Q: What does HSE06 with spin–orbit coupling give for conduction-band electrons in tetragonal Zr3PbO8 (space group I-42m, #121)?
A: The Seebeck coefficient (1e+18 cm⁻³ doping, 900 K) is -638 μV/K, the Seebeck coefficient (1e+19 cm⁻³ doping, 900 K) is -440 μV/K, the Seebeck coefficient (1e+20 cm⁻³ doping, 900 K) is -250 μV/K and the Seebeck coefficient (1e+21 cm⁻³ doping, 900 K) is -109 μV/K.

Q: What does HSE06 with spin–orbit coupling give for conduction-band electrons in rhombohedral ScBiSe3 (space group R3m, #160)?
A: The Seebeck coefficient (1e+18 cm⁻³ doping, 900 K) is -221 μV/K, the Seebeck coefficient (1e+19 cm⁻³ doping, 900 K) is -337 μV/K and the Seebeck coefficient (1e+20 cm⁻³ doping, 900 K) is -168 μV/K.

Task: estimate the HSE06 with spin–orbit coupling result for electrons in YP3O9 (space group Cc).
Answer: Seebeck coefficient (1e+18 cm⁻³ doping, 900 K) -560 μV/K, Seebeck coefficient (1e+19 cm⁻³ doping, 900 K) -363 μV/K and Seebeck coefficient (1e+20 cm⁻³ doping, 900 K) -177 μV/K

Q: What does r2SCAN with spin–orbit coupling give for holes in Nb2P4O15 (space group P21) (remark: The holes are so heavy that they may hop rather than move in bands, which the calculation assumes)?
A: The Seebeck coefficient (1e+18 cm⁻³ doping, 900 K) is 847 μV/K, the Seebeck coefficient (1e+19 cm⁻³ doping, 900 K) is 649 μV/K, the Seebeck coefficient (1e+20 cm⁻³ doping, 900 K) is 451 μV/K and the Seebeck coefficient (1e+21 cm⁻³ doping, 900 K) is 255 μV/K.

Q: What does r2SCAN with spin–orbit coupling give for conduction-band electrons in rhombohedral Sr6ScGaB6O18 (space group R-3, #148) (remark: The electrons are so heavy that they may hop rather than move in bands, which the calculation assumes)?
A: The Seebeck coefficient (1e+18 cm⁻³ doping, 900 K) is -837 μV/K, the Seebeck coefficient (1e+19 cm⁻³ doping, 900 K) is -640 μV/K, the Seebeck coefficient (1e+20 cm⁻³ doping, 900 K) is -442 μV/K and the Seebeck coefficient (1e+21 cm⁻³ doping, 900 K) is -242 μV/K.

Q: What does HSE06 with spin–orbit coupling give for electrons in K2ZnSi2O6 (space group C2221)?
A: The Seebeck coefficient (1e+18 cm⁻³ doping, 900 K) is -536 μV/K, the Seebeck coefficient (1e+19 cm⁻³ doping, 900 K) is -340 μV/K and the Seebeck coefficient (1e+20 cm⁻³ doping, 900 K) is -158 μV/K.

Q: What does HSE06 with spin–orbit coupling give for conduction-band electrons in tetragonal Ag3SbO4 (space group P4_122, #91)?
A: The Seebeck coefficient (1e+18 cm⁻³ doping, 900 K) is -496 μV/K, the Seebeck coefficient (1e+19 cm⁻³ doping, 900 K) is -308 μV/K and the Seebeck coefficient (1e+20 cm⁻³ doping, 900 K) is -133 μV/K.

Q: What does r2SCAN with spin–orbit coupling give for holes in the valence band of hexagonal Sn5Rh6B2 (space group P-62m, #189) (remark: The undoped crystal's own electrons and holes change the coefficient by 10 μV/K or more up to 10²¹ per cm³ at 300 K, up to 10²¹ at 600 K and up to 10²¹ at 900 K, and the second set's often at heavier doping and lower temperature too. Those values hang on the overlap, and on giving electrons and holes the same relaxation time. r2SCAN can close a real gap. HSE06 gives these bands no gap)?
A: The Seebeck coefficient (1e+18 cm⁻³ doping, 900 K) is 1 μV/K, the Seebeck coefficient (1e+19 cm⁻³ doping, 900 K) is 1 μV/K, the Seebeck coefficient (1e+20 cm⁻³ doping, 900 K) is 1 μV/K and the Seebeck coefficient (1e+21 cm⁻³ doping, 900 K) is 4 μV/K.

Task: estimate the HSE06 with spin–orbit coupling result for holes in beta-Ga2Se3 (space group Cc).
Answer: Seebeck coefficient (1e+18 cm⁻³ doping, 900 K) 678 μV/K, Seebeck coefficient (1e+19 cm⁻³ doping, 900 K) 480 μV/K, Seebeck coefficient (1e+20 cm⁻³ doping, 900 K) 288 μV/K and Seebeck coefficient (1e+21 cm⁻³ doping, 900 K) 124 μV/K

Task: estimate the r2SCAN with spin–orbit coupling result for holes in InOBr (space group Pmmn).
Answer: Seebeck coefficient (1e+18 cm⁻³ doping, 900 K) 811 μV/K, Seebeck coefficient (1e+19 cm⁻³ doping, 900 K) 613 μV/K, Seebeck coefficient (1e+20 cm⁻³ doping, 900 K) 415 μV/K and Seebeck coefficient (1e+21 cm⁻³ doping, 900 K) 223 μV/K

Task: estimate the r2SCAN with spin–orbit coupling result for holes in SrGeOSe2 (space group P212121).
Answer: Seebeck coefficient (1e+18 cm⁻³ doping, 900 K) 721 μV/K, Seebeck coefficient (1e+19 cm⁻³ doping, 900 K) 523 μV/K, Seebeck coefficient (1e+20 cm⁻³ doping, 900 K) 329 μV/K and Seebeck coefficient (1e+21 cm⁻³ doping, 900 K) 158 μV/K

Q: What does r2SCAN with spin–orbit coupling give for holes in the valence band of anti-Ruddlesden–Popper Ca4As2O (space group I4/mmm, #139)?
A: The Seebeck coefficient (1e+18 cm⁻³ doping, 900 K) is 660 μV/K, the Seebeck coefficient (1e+19 cm⁻³ doping, 900 K) is 463 μV/K, the Seebeck coefficient (1e+20 cm⁻³ doping, 900 K) is 272 μV/K and the Seebeck coefficient (1e+21 cm⁻³ doping, 900 K) is 120 μV/K.